Calculated properties

Nb4O5 (space group No. 137), vanadium dopant on a niobium site, 1 in every 16 substituted; r²SCAN+SOC (remark: doubtful: it includes the strain energy of another functional's geometry); substitutional energy: 0.57 eV
chalcopyrite-type CuN2P, B_P, 1 in every 8 substituted; HSE (remark: doubtful: it includes the strain energy of another functional's geometry); substitutional energy: 1.14 eV
GeHfPd (space group No. 157), Sb_Ge (next to 6 Hf and 3 Pd), 1 in every 9 substituted; HSE; substitutional energy: 0.68 eV
Cu7Ge (space group No. 225), Sb_Ge, 1 in every 4 substituted; GGA-PBEsol (remark: doubtful); substitutional energy: 0.65 eV
Si (space group Ia-3), Nb substituting for Si, 1 in 64; MACE-MPA-0 (machine-learned potential); substitutional energy: 1.00 eV
CrH6Sc2 (space group No. 225), vanadium dopant on a chromium site, 1 in every 4 substituted; MS0; substitutional energy: 0.90 eV
GeLa2Ni4Sb3 (space group No. 115), As_Sb (4-fold site), 1 in every 12 substituted; DFT-LDA (remark: doubtful: it includes the strain energy of another functional's geometry); substitutional energy: -0.67 eV
Ga2In2SeTe3 (space group No. 156), Pb_In (site 1 of 2), 1 in every 8 substituted; r²SCAN+D3(BJ); substitutional energy: 1.09 eV
Co13Ga3 (space group No. 38), Al_Ga (next to 11 Co and 1 Ga), 1 in every 6 substituted; GGA-PBEsol; substitutional energy: -0.40 eV
BaN3W (space group No. 1), O_N (site 5 of 6), 1 in every 18 substituted; r²SCAN; substitutional energy: -3.34 eV
BaBiLi (space group No. 194), Sb_Bi, 1 in every 8 substituted; r²SCAN; substitutional energy: -0.34 eV
Al2CMo3 (space group No. 213), Hg_Al, 1 in every 8 substituted; GGA-PBEsol; substitutional energy: 0.84 eV
B11 AgTi, Pb_Ti, 1 in every 16 substituted; HSE; substitutional energy: 0.94 eV
IrTa3 (space group No. 223), Pt_Ir, 1 in every 8 substituted; OFR2 (remark: doubtful: it includes the strain energy of another functional's geometry); substitutional energy: 0.15 eV
C4NbTa2V (space group No. 166), W_Nb, 1 in every 4 substituted; rev-vdW-DF2 (remark: doubtful: it includes the strain energy of another functional's geometry); substitutional energy: 1.40 eV
BaRh2Sb (space group R-3m), Ge substituting for Sb, 1 in 8; r²SCAN+rVV10; substitutional energy: 0.34 eV
FeLiO3 (space group No. 148), Mn_Fe, 1 in every 8 substituted; HSE (remark: doubtful: it includes the strain energy of another functional's geometry); substitutional energy: -0.43 eV
AgCuHgSiSe4 (space group I-4), In substituting for Hg, 1 in 4; GGA-PBEsol; substitutional energy: -0.16 eV
PuTe (space group Fm-3m), Lu substituting for Pu, 1 in 16; PET-OMat-S (machine-learned potential); substitutional energy: 0.07 eV
D022 Pt3V, Sc_Pt (site 2 of 2), 1 in every 27 substituted; AM05 (remark: doubtful: it includes the strain energy of another functional's geometry); substitutional energy: -1.25 eV
Ge3P4 (space group No. 215), Si_Ge, 1 in every 24 substituted; HSE (remark: doubtful: it includes the strain energy of another functional's geometry); substitutional energy: -0.37 eV
Ge2Si2Sn (space group No. 2), Pb_Sn, 1 in every 6 substituted; r²SCAN; substitutional energy: 0.56 eV
F6Fr2RhTl (space group No. 225), Zn_Tl, 1 in every 4 substituted; r²SCAN; substitutional energy: 2.27 eV
Ge2Ir2Th (space group No. 67), Sn_Ge (5-fold site), 1 in every 12 substituted; MACE-MPA-0 (machine-learned potential); substitutional energy: 0.92 eV